DFT results

With r2SCAN on r2SCAN+rVV10 geometries, we obtain for intact adsorbed AlMe3 on amorphous SiO2 with 4.1 OH per nm² (coverage 0.69 per nm²) (remark: one small patch, and a learned potential made the glass; the surface is metastable, as it has a lower form; at best metastable, as a reacted form is lower) a ΔE_vac (adsorbate-covered minus adsorbate-free surface) of 0.50 eV.

With r2SCAN on r2SCAN+rVV10 geometries, we obtain for reacted NH (turned into NH2 (with H from the slab, on O)) on amorphous Al2O3 with 7.2 OH per nm² (coverage 0.90 per nm²) (remark: one small patch, and a learned potential made the glass; the surface is metastable, as it has a lower form; other products may be lower) a ΔE_vac (adsorbate-covered minus adsorbate-free surface) of -0.30 eV.

With r2SCAN on r2SCAN+rVV10 geometries, we obtain for reacted HfCl4 (split into Cl3FHf (with F from the slab, on F) and Cl (on Si)) on F-terminated Si(100)-(2×1) (one F per dimer atom) (coverage 0.85 per nm²) (remark: other products may be lower) a ΔE_vac (adsorbate-covered minus adsorbate-free surface) of 0.15 eV.

With r2SCAN on r2SCAN+rVV10 geometries, we obtain for intact adsorbed AlCl3 on bare amorphous InGaZnO₄ substrate (coverage 0.86 per nm²) (remark: one small patch, and a learned potential made the glass) a ΔE_vac (adsorbate-covered minus adsorbate-free surface) of 0.39 eV.